{"compound": "B2 S5 Sr2", "space_group": "P1", "system": "neutral B_S (site 3 of 5), 36-atom supercell", "method": "HISS", "calculated widest gap near the Fermi level [eV]": 1.910, "calculated gap between filled and empty levels [eV]": 1.910, "net spin moment of the cell [μB]": 1, "largest spin moment on one atom [μB]": 0.133}
{"compound": "Y3RuO7 (yttrium ruthenium oxide)", "space_group": "C2221", "system": "Ir_Ru, on 1 of 4 sublattice sites", "method": "HSE06", "remark": "not the ground state", "calculated widest gap near the Fermi level [eV]": 1.719, "calculated gap between filled and empty levels [eV]": 1.719, "net spin moment of the cell [μB]": 9, "largest spin moment on one atom [μB]": 1.827}
{"compound": "ScIn2Ga3N6 (scandium indium gallium nitride)", "space_group": "P3m1", "method": "DD-RSH-CAM", "calculated widest gap near the Fermi level [eV]": 1.855, "calculated gap between filled and empty levels [eV]": 1.855}
{"compound": "LiBr", "space_group": "F-43m", "system": "Te substituting for Br, 1 in 27", "method": "B1WC", "calculated widest gap near the Fermi level [eV]": 3.204, "calculated gap between filled and empty levels [eV]": 1.178, "net spin moment of the cell [μB]": 1, "largest spin moment on one atom [μB]": 0.537, "lab value": "undoped LiBr (NaCl structure, Fm-3m): band gap = 7.95 eV"}
{"compound": "NaInP (sodium indium phosphide)", "space_group": "C2/m", "system": "Si_P, on 1 of 12 sublattice sites", "method": "HSE06", "calculated widest gap near the Fermi level [eV]": 0.673, "calculated gap between filled and empty levels [eV]": 0.000}
{"compound": "MgZn7O8 (magnesium zinc oxide)", "space_group": "C2/m", "system": "neutral V_O (site 2 of 4), 48-atom supercell", "method": "HSE06", "calculated widest gap near the Fermi level [eV]": 1.881, "calculated gap between filled and empty levels [eV]": 1.881}
{"compound": "HP2-SiS2", "method": "GLLB-SC", "calculated widest gap near the Fermi level [eV]": 5.040, "calculated gap between filled and empty levels [eV]": 5.040}
{"compound": "Bi2 O2 Se1", "space_group": "I4/mmm", "method": "CAM-B3LYP", "calculated widest gap near the Fermi level [eV]": 3.660, "calculated gap between filled and empty levels [eV]": 3.660}
{"compound": "rhombohedral BaTiO3", "space_group": "R3m", "system": "Co substituting for Ti, 1 in 9", "method": "HSE06", "remark": "doubtful", "calculated widest gap near the Fermi level [eV]": 1.999, "lab value": "undoped BaTiO3 (tetragonal perovskite): band gap = 3.2 eV (approximate value)"}
{"compound": "Ga2 Se2 Te1", "space_group": "I41md", "system": "In_Ga, on 1 of 12 sublattice sites", "method": "DSH", "calculated widest gap near the Fermi level [eV]": 3.029, "calculated gap between filled and empty levels [eV]": 3.029}
{"compound": "TlAsSe3", "space_group": "P21", "system": "neutral As vacancy, 40-atom cell", "method": "HSE06", "calculated widest gap near the Fermi level [eV]": 1.555, "calculated gap between filled and empty levels [eV]": 0.000}
{"compound": "MgCdZn2Te4", "space_group": "Pm", "system": "neutral Zn-on-Cd antisite, 32-atom cell", "method": "DD-r²SCANH", "calculated widest gap near the Fermi level [eV]": 2.432, "calculated gap between filled and empty levels [eV]": 2.432}